Formula; Method; Electron injection barrier [eV]; Hole injection barrier [eV]
Zr/SiGe (001) Schottky contact; r²SCAN with HSE06 band edges; 0.309; 0.725